Crystal  Symmetry  Case  Theory  Remark  Result
monoclinic ZrO2  -  pair made of a N substitutional on O and a N substitutional on O, charge +3, spin 1/2, on the O site with 3 Zr at a mean 2.09 Å and the O site with 3 Zr at a mean 2.09 Å, about C1 symmetry, nucleus: O with 4 Zr at 2.05 to 2.34 Å, 3.64 Å from the atom with the most spin  r2SCAN on HSE06 geometries  -  ¹⁷O quadrupole coupling constant 0.82 MHz; net spin within the atom's Voronoi cell 0.014 electrons
sapphire (Al2O3)  -  pair made of a Zn substitutional on Al and an interstitial Cu atom, charge +1, spin 1/2, about C1 symmetry, nucleus: O with 3 Al at 1.85 to 2.03 Å, 1 Cu at 1.96 Å and 1 Zn at 2.13 Å, 1.96 Å from the atom with the most spin  DD-PBE0 on HSE06 geometries  the sign means little, as η is near 1  ¹⁷O quadrupole coupling constant -1.60 MHz
m-HfO2  -  pair made of a Si substitutional on Hf and a Si substitutional on Hf, charge +1, spin 1/2, about C1 symmetry, nucleus: O with 1 Si at 1.75 Å and 2 Hf at 2.27 to 2.59 Å, with the most spin  r2SCAN on HSE06 geometries  -  ¹⁷O quadrupole coupling constant 7.43 MHz; net spin within the atom's Voronoi cell 0.489 electrons
HfSiO4  I41/amd  Fe on Hf's site, charge -1, spin 5/2, about D2d symmetry, nucleus: O with 1 Si at 1.61 Å, 1 Hf at 2.06 Å and 1 Fe at 2.32 Å, 2.32 Å from the atom with the most spin, mean of 4 alike  r2SCAN on HSE06 geometries  -  ¹⁷O quadrupole coupling constant -2.65 MHz; net spin within the atom's Voronoi cell 0.072 electrons
cubic Y2O3  -  Fe substitutional on Y, charge -1, spin 2, on the Y site with 6 O at a mean 2.28 Å, about Ci symmetry, nucleus: O with 3 Y at 2.22 to 2.28 Å and 1 Fe at 2.30 Å, 2.3 Å from the atom with the most spin, mean of 4 alike  r2SCAN on HSE06 geometries  -  ¹⁷O quadrupole coupling constant -1.99 MHz; net spin within the atom's Voronoi cell 0.039 electrons
ordered Hf0.5Zr0.5O2  Pc, monoclinic  pair made of an Al substitutional on Hf and a F substitutional on O, polar orthorhombic phase, Hf and Zr in alternate (001) planes, charge +1, spin 1/2, on the O site with 2 Hf and 1 Zr at a mean 2.11 Å, about C1 symmetry, nucleus: O with 1 Al at 1.96 Å, 1 Zr at 2.43 Å and 1 Hf at 2.46 Å, with the most spin  r2SCAN on HSE06 geometries  a lower, rearranged state exists  ¹⁷O quadrupole coupling constant -13.1 MHz; net spin within the atom's Voronoi cell 0.822 electrons
MgO  -  pair made of a Sc substitutional on Mg and a Sc substitutional on Mg, charge 0, spin 1, about D2h symmetry, nucleus: O with 6 Mg at 2.06 to 2.11 Å, 4.77 Å from the atom with the most spin, mean of 4 alike  r2SCAN on HSE06 geometries  -  ¹⁷O quadrupole coupling constant 0.15 MHz; net spin within the atom's Voronoi cell 0.000 electrons
low quartz (SiO2)  -  Re substitutional on Si, charge +1, spin 1, about C2 symmetry, nucleus: O with 1 Si at 1.66 Å and 1 Re at 1.83 Å, 1.83 Å from the atom with the most spin, mean of 2 alike  r2SCAN on HSE06 geometries  -  ¹⁷O quadrupole coupling constant -5.30 MHz; net spin within the atom's Voronoi cell 0.170 electrons
ZrSiO4  I4_1/amd, tetragonal  pair made of an Al substitutional on Si and an interstitial H atom, charge -1, spin 1/2, about C1 symmetry, nucleus: O with 1 Si at 1.61 Å and 2 Zr at 2.17 to 2.19 Å, 2.17 Å from the atom with the most spin  r2SCAN on HSE06 geometries  this charge is never the stable one; the sign means little, as η is near 1  ¹⁷O quadrupole coupling constant -2.57 MHz
hexagonal La2O3  P-3m1, trigonal  Co substitutional on La, charge 0, spin 2, about Cs symmetry, nucleus: O with 1 Co at 1.83 Å and 3 La at 2.54 to 2.61 Å, 1.83 Å from the atom with the most spin, mean of 2 alike  r2SCAN on HSE06 geometries  -  ¹⁷O quadrupole coupling constant -1.96 MHz; net spin within the atom's Voronoi cell 0.297 electrons
rutile TiO2  P42/mnm  Co on Ti's site, charge +1, spin 1, about C1 symmetry, nucleus: O with 3 Ti at 1.90 to 2.02 Å, 2.83 Å from the atom with the most spin  HSE06  this charge is never the stable one; the sign means little, as η is near 1  ¹⁷O quadrupole coupling constant 1.73 MHz; η_EFG 0.95
bixbyite In2O3  -  pair made of a N substitutional on O and a Sn substitutional on In, charge +1, spin 1/2, on the In site with 6 O at a mean 2.18 Å, about C1 symmetry, nucleus: O with 4 In at 2.16 to 2.23 Å, 2.81 Å from the atom with the most spin  r2SCAN on HSE06 geometries  -  ¹⁷O quadrupole coupling constant 0.82 MHz; net spin within the atom's Voronoi cell 0.055 electrons